DFT results

r²SCAN gives ThY4N5 (#12) (remark: 100% if the elements aren't told apart) an area fraction of the dominant facet family in the Wulff shape of 68 %.

r²SCAN+rVV10 gives Cd5Ag5Li2 (#12) (remark: 51% if the elements aren't told apart) an area fraction of the dominant facet family in the Wulff shape of 26 %.

r²SCAN+rVV10 predicts that Ca4YTe5 (I4/mmm) (remark: 100% if the elements aren't told apart) has an area fraction of the dominant facet family in the Wulff shape of 66 %.

r²SCAN+rVV10 predicts that SnDy3Se2 (#71) (remark: 94% if the elements aren't told apart) has an area fraction of the dominant facet family in the Wulff shape of 62 %.

r²SCAN+rVV10 gives Y3SbTe2 (Immm) (remark: 92% if the elements aren't told apart) an area fraction of the dominant facet family in the Wulff shape of 58 %.

r²SCAN+rVV10 gives Sc6BiTe5 (#12) (remark: 99% if the elements aren't told apart) an area fraction of the dominant facet family in the Wulff shape of 66 %.

r²SCAN predicts that Hf4Sc3N8 (#12) (remark: 100% if the elements aren't told apart) has an area fraction of the dominant facet family in the Wulff shape of 34 %.

r²SCAN predicts that CaLaAuSi3 (Fmmm) (remark: 86% if the elements aren't told apart) has an area fraction of the dominant facet family in the Wulff shape of 59 %.

r²SCAN gives Ti2VC3 (Immm) (remark: 100% if the elements aren't told apart) an area fraction of the dominant facet family in the Wulff shape of 67 %.

r²SCAN predicts that Sn3Co2Fe (#51) (remark: 35% if the elements aren't told apart) has an area fraction of the dominant facet family in the Wulff shape of 29 %.

r²SCAN gives NbZr2C3 (#62) (remark: 100% if the elements aren't told apart) an area fraction of the dominant facet family in the Wulff shape of 67 %.

r²SCAN gives Nb7Re (I4/mmm) (remark: 65% if the elements aren't told apart) an area fraction of the dominant facet family in the Wulff shape of 42 %.

r²SCAN predicts that TaTi5C3 (#12) (remark: 69% if the elements aren't told apart) has an area fraction of the dominant facet family in the Wulff shape of 50 %.

r²SCAN predicts that V5Mn4Os (P4/mmm) (remark: 57% if the elements aren't told apart) has an area fraction of the dominant facet family in the Wulff shape of 34 %.

r²SCAN+rVV10 gives AlFe4Ge (#12) (remark: 41% if the elements aren't told apart) an area fraction of the dominant facet family in the Wulff shape of 25 %.

r²SCAN+rVV10 gives Li6TlSn (R-3m) (remark: 34% if the elements aren't told apart) an area fraction of the dominant facet family in the Wulff shape of 26 %.

r²SCAN+rVV10 gives AlCo4Mn3 (#139) (remark: 29% if the elements aren't told apart) an area fraction of the dominant facet family in the Wulff shape of 20 %.

r²SCAN+rVV10 predicts that Ac5BaSe8 (#82) (remark: 51% if the elements aren't told apart) has an area fraction of the dominant facet family in the Wulff shape of 21 %.

r²SCAN predicts that Fe3Co (P4/mmm) (remark: 38% if the elements aren't told apart) has an area fraction of the dominant facet family in the Wulff shape of 25 %.

r²SCAN+rVV10 gives SnDy5Se4 (#87) (remark: 100% if the elements aren't told apart) an area fraction of the dominant facet family in the Wulff shape of 66 %.

r²SCAN predicts that CuRh3Sc4 (#123) (remark: 60% if the elements aren't told apart) has an area fraction of the dominant facet family in the Wulff shape of 41.5 %.

r²SCAN gives Mo4Nb5 (#139) (remark: 62% if the elements aren't told apart) an area fraction of the dominant facet family in the Wulff shape of 36 %.

r²SCAN+rVV10 predicts that ZnMg2S3 (#9) has an area fraction of the dominant facet family in the Wulff shape of 33 % and a degree of sphericity of the equilibrium crystal habit of 0.904.